Ni3Si4 (C2/m) was studied in DFT-r2SCAN, where its V/N equals 12.8 Å³/atom.